{"compound": "silicon with an initial P concentration of 4×10²⁰ cm⁻³ in the top 34 nm and 5×10¹⁸ cm⁻³ background B, after 0.001 s of diffusion at 1250 °C and 3 times the interstitial level", "method": "VASP (r2SCAN) with the Fermi model", "drive-in [nm]": 11.6, "sheet resistance [Ω/sq]": 138, "slope at the junction [nm/decade]": 1.57, "active dopant at the surface [10¹⁹ cm⁻³]": 30.5}
{"compound": "silicon with an initial As concentration of 4×10²⁰ cm⁻³ in the top 34 nm and 5×10¹⁸ cm⁻³ background B, after 0.075 s of diffusion at 1150 °C and 2.3 times the interstitial level", "method": "VASP (r2SCAN) with the Fermi model", "drive-in [nm]": 7.18, "sheet resistance [Ω/sq]": 202, "slope at the junction [nm/decade]": 1.41, "active dopant at the surface [10¹⁹ cm⁻³]": 15.9}
{"compound": "annealed (1215 °C/0.001 s) Si stack of 60 nm at 5.3×10²⁰ P/cm³ over 1×10¹⁸ In/cm³", "method": "VASP (r2SCAN) with the Fermi model", "drive-in [nm]": 5.51, "sheet resistance [Ω/sq]": 86.1, "slope at the junction [nm/decade]": 0.613, "active dopant at the surface [10¹⁹ cm⁻³]": 29.9}